## hexagonal LaNiGe [P63/mmc, hexagonal]
r2SCAN results
density: 7.04 g/cm3
decomposition energy (negative if stable): 18 meV per atom
E_coh per atom: 4.90 eV per atom
DOS at the Fermi level: 1.07 per eV per atom

## rhombohedral SrCu2Ga [R-3m, rhombohedral]
r²SCAN+rVV10 results
density: 5.78 g/cm3
decomposition energy (negative if stable): -10 meV per atom
E_coh per atom: 3.58 eV per atom
DOS at the Fermi level: 0.45 per eV per atom

## monoclinic Na2TeO3 (sodium tellurite) [P21/c, monoclinic]
r²SCAN+rVV10 results
density: 4.37 g/cm3
decomposition energy (negative if stable): -55 meV per atom
E_coh per atom: 3.89 eV per atom

## Hf3CS2 [R-3m]
r2SCAN results
density: 10.88 g/cm3
decomposition energy (negative if stable): 49 meV per atom
E_coh per atom: 6.94 eV per atom
DOS at the Fermi level: 0.17 per eV per atom

## orthorhombic TlPbSCl [Cmc21, orthorhombic]
r2SCAN results
density: 6.83 g/cm3
decomposition energy (negative if stable): 27 meV per atom
E_coh per atom: 3.18 eV per atom

## PdPt2H2 [P-3m1]
r2SCAN results
density: 15.43 g/cm3
E_coh per atom: 3.98 eV per atom
DOS at the Fermi level: 0.342 per eV per atom

## BaMg(CO3)2 [R-3m]
r2SCAN results
density: 3.86 g/cm3
E_coh per atom: 5.93 eV per atom
experiment: BaMg(CO3)2 (norsethite, R32): density 3.838 g/cm³ (298 K, X-ray)

## RaBeCl4 [I41/a]
PBEsol results
density: 4.01 g/cm3

## monoclinic PbP2O6 [P21/c, monoclinic]
r2SCAN results
density: 4.74 g/cm3
decomposition energy (negative if stable): -20 meV per atom
E_coh per atom: 5.15 eV per atom
experiment: PbP2O6 (amorphous): density 5 g/cm³ (melt-quenched glass)

## tetragonal Nb2OsH2 [I4/mmm, tetragonal]
r2SCAN results
density: 11.72 g/cm3
decomposition energy (negative if stable): 111 meV per atom
E_coh per atom: 5.30 eV per atom
DOS at the Fermi level: 0.61 per eV per atom

## orthorhombic V2Pd [Fmmm, orthorhombic]
PBEsol results
density: 8.56 g/cm3
DOS at the Fermi level: 1.00 per eV per atom

## cubic Cs2Ge2O3 [I213, cubic]
r2SCAN results
density: 4.77 g/cm3
decomposition energy (negative if stable): 62 meV per atom
E_coh per atom: 4.08 eV per atom

## orthorhombic Cs2OsO5 [Pnma, orthorhombic]
PBEsol results
density: 6.22 g/cm3

## monoclinic K3Be2F7 [C2/c, monoclinic], spin-restricted
r²SCAN+rVV10 results
density: 2.56 g/cm3
E_coh per atom: 4.75 eV per atom

## HfSnN2 [R3m]
optB86b-vdW results
density: 9.06 g/cm3

## trigonal Pa2CN2 [P-3m1, trigonal]
r2SCAN results
density: 11.25 g/cm3
decomposition energy (negative if stable): 9 meV per atom
E_coh per atom: 7.44 eV per atom